DFT results

LDA (VWN) predicts that MgZnO$_2$ (P$\bar{4}$m2, No. 115) (remark: doubtful: it includes the strain energy of another functional's geometry) has an energy of mixing from ZnO and MgO in the F-43m structure of -13.05 meV/atom.